HSE06 hybrid DFT run on BN (space group F-43m), C on B's site, charge 0, spin 1/2, about C3v symmetry (remark: this charge is never the stable one) finished: total spin population on the B atoms = 0.18 electrons, total spin population on the C atoms = 0.55 electrons, total spin population on the N atoms = 0.27 electrons
PBEsol on HSE06 geometries run on 4H-SiC (space group P63mc), substitutional boron on the carbon site adjacent to substitutional nitrogen on the carbon site, 4H polytype, charge +1, spin 1/2, on the hexagonal site of C and the quasi-cubic site of C, about C1 symmetry finished: total spin population on the B atoms = 0.23 electrons, total spin population on the C atoms = 0.57 electrons, total spin population on the N atoms = 0.01 electrons, total spin population on the Si atoms = 0.19 electrons
r2SCAN on HSE06 geometries run on diamond cubic Si, substitutional boron impurity adjacent to a substitutional platinum impurity, 0 charge state, S = 1/2, near-C3v symmetry finished: total spin population on the B atoms = 0.25 electrons, total spin population on the Pt atoms = 0.13 electrons, total spin population on the Si atoms = 0.62 electrons
r2SCAN on HSE06 geometries run on zinc-blende SiGe (space group F-43m), B on Ge's site next to interstitial H, an ordered alloy, charge -1, spin 1/2, about C3v symmetry (remark: this charge is never the stable one; probably depends on the cell's size) finished: total spin population on the B atoms = 0.11 electrons, total spin population on the Ge atoms = 0.20 electrons, total spin population on the H atoms = 0.06 electrons, total spin population on the Si atoms = 0.63 electrons